r2SCAN meta-GGA gives Li4TiO4 in Cmcm a formation energy from the elements of -2.58 eV/atom.
r2SCAN+rVV10 gives Ta$_{2}$NiSe in #129 a formation energy from the elements of -0.38 eV/atom.
r2SCAN+U gives Pb2TiReO6 in Pmm2 a formation energy from the elements of -2.01 eV/atom.
r2SCAN+rVV10 predicts that MgCd$_{2}$S$_{3}$ in #164 has a formation energy from the elements of -1.05 eV/atom.
r2SCAN+rVV10 gives K$_{4}$CrAsP$_{2}$ in #87 a formation energy from the elements of -0.46 eV/atom.
r2SCAN meta-GGA predicts that Y2FeOs3 in R-3m has a formation energy from the elements of -0.28 eV/atom.
r2SCAN meta-GGA predicts that La$_{2}$Ni$_{12}$Zn$_{5}$ in #155 has a formation energy from the elements of -0.24 eV/atom.
r2SCAN meta-GGA predicts that LiCdP in #166 has a formation energy from the elements of -0.54 eV/atom.
r2SCAN+rVV10 predicts that CsZnScS3 in Cmcm has a formation energy from the elements of -1.70 eV/atom.
r2SCAN meta-GGA gives Pb$_{2}$B$_{5}$O$_{9}$I in #34 a formation energy from the elements of -2.25 eV/atom.
r2SCAN meta-GGA predicts that LaMnGeO in #129 has a formation energy from the elements of -1.82 eV/atom.
HSE06 hybrid DFT predicts that NaMnSb in #129 has a formation energy from the elements of -0.53 eV/atom.
r2SCAN+U predicts that ZnV$_{2}$O$_{6}$ in #98 (spin-paired calculation) has a formation energy from the elements of -2.10 eV/atom.
r2SCAN+U predicts that Li$_{2}$FeO$_{4}$ in #122 has a formation energy from the elements of -1.37 eV/atom.
DFT (PBE) gives Ta$_{8}$W$_{2}$Al$_{5}$ in #65 a formation energy from the elements of -0.21 eV/atom.
r2SCAN+D4 predicts that AuCl in #11 has a formation energy from the elements of -0.29 eV/atom. Measurements on AuCl (I41/amd) find a formation enthalpy of -35.2 kJ/mol (298 K).